DFT results

Ru substituting for Al at the Σ3 (111)[11̄0] symmetric tilt grain boundary in IrAl with the CsCl structure, most stable site, one solute atom per 0.62 nm² / r2SCAN meta-GGA / shortest Ru-Ir distance from the solute: 2.74 Å / shortest Ru-Al distance from the solute: 3.13 Å / Bader charge of solute Ru: 0.27 e / μ_Hirshfeld(Ru solute): 1.27 Bohr magnetons / Ru solute Voronoi volume: 17.1 Å³